First-principles data

Calculations on In4AlPAs4 (space group Cm, No. 8) (+2% equibiaxial strain in (001), other strain components zero) with HSE06 yield a computed energy gap of 0.74 eV.
With PBEsol0, we obtain for CsK2TlCl4 (cesium potassium thallium chloride) (space group P2/m, No. 10) (+1.5% equibiaxial strain in (010), other strain components zero) a computed energy gap of 5.60 eV.
Calculations on Ba3MgTa2S9 (barium magnesium tantalum sulfide) (space group P-3m1, No. 164) with r2SCANh yield a computed energy gap of 1.15 eV.
Calculations on C6HF5O (space group Cc, No. 9) (-1% [100] uniaxial strain) with HSE06+D3(BJ) yield a computed energy gap of 4.33 eV.
With HSE06, we obtain for In3GaAlSb5 (indium gallium aluminum antimonide) (space group Imm2, No. 44) a computed energy gap of 0.59 eV.
Calculations on Pd2CuGa (space group P4/mmm) (+1.6% biaxial strain in the (001) plane) with SCAN yield a computed energy gap of 0.00 eV.
With r2SCANh, we obtain for LaNa2BiS4 (lanthanum sodium bismuth sulfide) (space group P-1, No. 2) (-3% [001] uniaxial strain) a computed energy gap of 3.23 eV.
With TASK, we obtain for Ca2Rh3Pt intermetallic (space group R-3m, No. 166) (2.5 GPa) a computed energy gap of 0.00 eV.
Calculations on Sn2SiSe3S (space group Cm, No. 8) (Cm ordered phase, 56% dissimilar pairs) with GLLB-SC yield a computed energy gap of 1.33 eV.
With HSE06, we obtain for Sn2Te (tin telluride) (space group Cmcm, No. 63) a computed energy gap of 0.00 eV.
As measured, unstrained TeO2 (α, P41212) has an optical gap of 3.75 eV. With rVV10, we obtain for gamma-tellurium(IV) oxide (+2% [001] uniaxial strain) a computed energy gap of 2.89 eV.
With HSE06, we obtain for Ti3Co2Au3 (space group P-62m) (at 8 GPa) a computed energy gap of 0.00 eV.
With HISS+SOC, we obtain for GaAl3P3As (space group R3m, No. 160) a computed energy gap of 2.22 eV.
Calculations on Ag2GeS2Te (space group Imm2) (+1.5% shear strain between [001] and [100]) with LDA (remark: doubtful: the gap is so narrow that the bands may be crossed or inverted) yield a computed energy gap of 0.05 eV.
Calculations on VMnFeGa intermetallic (space group F-43m, No. 216) (uniaxially strained by +3.6% along [111], zero transverse strain) with MS-B86bl (remark: doubtful) yield a computed energy gap of 0.00 eV.
With HSE06, we obtain for Mo2Al3 intermetallic (space group I4/mmm, No. 139) a computed energy gap of 0.00 eV.